[DFT-PBEsol] monoclinic GeN₈Si₃Sn₂ (Pm), +2.25% (001) biaxial strain: mean atomic volume = 12.8 Å³ per atom
[DFT-PBE] trigonal C₂MoSi (P3m1): E_f = 0.18 eV per atom
[Tersoff (force field)] rhombohedral Ge₃Si (R3m), -2.25% (0001) biaxial strain: strain energy = 13.92 meV atom⁻¹, mean in-plane stress (negative in compression) = -4.656 GPa
[DFT-PBEsol] indium nitride InN: lowest q = 0 optical phonon frequency ν_opt (minus sign if imaginary) = 83.77 cm-1
[PET-OMAD-S (machine-learned potential)] monoclinic Mo-Ag compound Mo₃Ag (P2/m): Voigt–Reuss–Hill shear modulus = 66.64 GPa, modulus of elasticity (Hill average) = 181.6 GPa, Voigt-Reuss-Hill Poisson ratio ν_VRH = 0.362, longitudinal acoustic velocity (polycrystalline average) = 5.410 km s⁻¹, isotropic aggregate V_S = 2.513 km s⁻¹, Debye temperature from elastic constants = 337.4 K
[DFT-PBEsol] shandite-type Pb₂Pd₃S₂, -1% [11-20] uniaxial strain: cell length a = 5.946 Å, c-axis lattice parameter = 13.85 Å, D_calc = 9.441 g/cm^3, average nearest-neighbor distance = 2.497 Å, shortest center-to-vertex distance in the Pd coordination polyhedron = 2.334 Å, longest Pd bond length in the first coordination shell = 2.336 Å; vs experimental value: unstrained Pb2Pd3S2 (laflammeite, monoclinic): density = 9.41 g/cm³ (natural mineral, calculated from X-ray cell)
[DFT (LDA)] tetragonal tungsten molybdenum oxide WMoO₆ (P42₁2): lowest q = 0 optical phonon frequency ν_opt (minus sign if imaginary) = -237.1 cm-1
[SevenNet-l3i5+D3(BJ) (machine-learned potential)] monoclinic scandium indium aluminum nitride ScInAl₂N₄ (Pm), +1.5% (100) biaxial strain: mean atomic volume = 12.6 Å³ per atom
[DFT-PBEsol] orthorhombic Mo-Ag compound MoAg (Cmmm), -3% [100] uniaxial strain: cell length a = 3.252 Å, cell length b = 4.129 Å, c-axis lattice parameter = 4.699 Å, D_calc = 10.73 g/cm^3, average nearest-neighbor distance = 2.628 Å, shortest center-to-vertex distance in the Ag coordination polyhedron = 2.628 Å
[PBE0@PBE] rhombohedral Ge₃N₈Si₃ (R3), +1.5% [0001] uniaxial strain: computed minimum direct energy gap = 5.028 eV
[PBE0] tetragonal lead cadmium iodide PbCdI₄ (P4/mmm) (remark: doubtful: the step to a band edge, which was taken from another method's bands, may not hold here): computed bandgap = 1.52 eV
[rev-vdW-DF2] hexagonal Se₂Te₂TiW (P-6m2), +0.5% (0001) biaxial strain: mean atomic volume = 23.8 Å³ per atom
[DFT-PBEsol] Ga2ScN3 (P3m1): lowest q = 0 optical phonon frequency ν_opt (minus sign if imaginary) = 97.69 cm-1, ε_∞ (isotropic average) = 6.514
[PET-OMat-S (machine-learned potential)] CdCoO2 (P-4m2) (remark: not the ground state): Voigt–Reuss–Hill shear modulus = 23.70 GPa, modulus of elasticity (Hill average) = 66.28 GPa, single-crystal elastic constant C11 = 158.8 GPa, single-crystal elastic constant C12 = 71.11 GPa, single-crystal elastic constant C13 = 99.94 GPa, single-crystal elastic constant C33 = 119.8 GPa
[DFT-PBEsol] LaAl2 (Cmmm): mean atomic volume = 22.6 Å³ per atom
[PET-OMAD-S (machine-learned potential)] monoclinic lutetium tantalum chloride LuTaCl₈ (P2) (remark: doubtful: it includes the strain energy of another functional's geometry): E_f = -1.54 eV per atom